DFT results

Calculations on diffusion of the pair of substitutional As and a vacancy on Si sites in bulk C11b WSi2 with r2SCAN (remark: not checked against measurements) yield a barrier to migration of 1.00 eV.
With optB86b-vdW on r²SCAN geometries, we obtain for Ge diffusing interstitially in TaB<sub>2</sub> (P6/mmm, #191) (remark: not checked against measurements) an E<sub>m</sub> in the (001) plane of 2.88 eV, an upper bound on the migration barrier for three-dimensional diffusion of 3.67 eV, a formation energy of the highest transition state for Ge migration, referenced to bulk Ge of 12.47 eV, a ΔE (true interstitial − most stable form, on a host atom's site) of 3.20 eV and a migration barrier for purely interstitial diffusion, without occupying a host lattice site of 0.42 eV.
With r2SCAN, we obtain for diffusion of the pair of substitutional Mn and a vacancy on Al sites in bulk CsCl-type RhAl (remark: not checked against measurements) a barrier to migration of 2.71 eV.
With PBEsol on r²SCAN geometries, we obtain for vacancy-assisted Re migration in Os (P6<sub>3</sub>/mmc, #194) (replacing osmium, with an osmium-site vacancy as its partner) (remark: not checked against measurements) an E<sub>m</sub> in the (001) plane of 3.27 eV, an upper bound on the migration barrier for three-dimensional diffusion of 3.42 eV, an energy of the highest solute–vacancy exchange transition state above the lowest-energy solute–vacancy pair of 3.15 eV and a binding energy of the solute–vacancy pair (positive values mean binding) of -0.02 eV.
Calculations on vacancy-assisted La migration in AlRu (Pm-3m, #221) (initial configuration La on Ru site plus V(Ru), ground-state pair has La shifted to the Al site) with RPBE on r²SCAN geometries (remark: not checked against measurements; an upper bound; activation energies built on it missed their lab check) yield a migration energy for three-dimensional diffusion of 2.52 eV and an energy of the highest solute–vacancy exchange transition state above the lowest-energy solute–vacancy pair of 1.47 eV.
Calculations on In migration by the interstitial mechanism in RuSi (Pm-3m) with r2SCAN (remark: not checked against measurements) yield a migration energy for three-dimensional diffusion of 3.46 eV and a formation energy of the highest transition state for In migration, referenced to bulk In of 11.55 eV.
With PBEsol on r²SCAN geometries, we obtain for vacancy-assisted La migration in Al<sub>3</sub>Nb (I4/mmm, #139) (replacing aluminum, with an aluminum-site vacancy as its partner) (remark: not checked against measurements; activation energies built on it missed their lab check) an E<sub>m</sub> in the (001) plane of 2.59 eV, an upper bound on the migration barrier for three-dimensional diffusion of 3.09 eV and an energy of the highest solute–vacancy exchange transition state above the lowest-energy solute–vacancy pair of 2.59 eV.
Calculations on Pd migration by the vacancy mechanism in OsAl (Pm-3m) (on Al's site, paired with a vacancy of Al) with PBEsol on r²SCAN geometries (remark: not checked against measurements; a lower, disordered structure isn't counted; an upper bound; activation energies built on it missed their lab check) yield a migration energy for three-dimensional diffusion of 4.14 eV and an energy of the highest solute–vacancy exchange transition state above the lowest-energy solute–vacancy pair of 1.28 eV.
Calculations on S diffusing interstitially in theta-Al<sub>2</sub>O<sub>3</sub> (path: the lowest for long-range travel along one line, charge 0) with HSE06 (remark: not checked against measurements) yield an activation barrier for hopping of 0.05 eV, a migration volume ΔV<sub>m</sub> = ∂E<sub>m</sub>/∂P of 2.4 Å³, a slope of migration energy vs. tensile biaxial strain in the (001) plane of 45 meV/% and a strain sensitivity of the diffusion (migration) barrier, ∂E<sub>m</sub>/∂ε, uniaxial stress along [100], tension positive of 19 meV/%.
Calculations on vacancy-assisted Mg migration in ZrN (Fm-3m, #225) (replacing zirconium, with a zirconium-site vacancy as its partner) with r2SCAN (remark: not checked against measurements; activation energies built on it missed their lab check) yield a migration energy for three-dimensional diffusion of 4.14 eV and an energy of the highest solute–vacancy exchange transition state above the lowest-energy solute–vacancy pair of 2.32 eV.
Calculations on La migration by the vacancy mechanism in NiAl (Pm-3m) (on Ni's site, paired with a vacancy of Ni) with r2SCAN (remark: not checked against measurements; activation energies built on it missed their lab check) yield a migration energy for three-dimensional diffusion of 2.78 eV and an energy of the highest solute–vacancy exchange transition state above the lowest-energy solute–vacancy pair of 2.78 eV.
Calculations on diffusion of the pair of substitutional S and a vacancy on Si sites in bulk C54 TiSi2 with RPBE (remark: the same calculation in r2SCAN missed its lab check) yield a barrier to migration of 0.88 eV.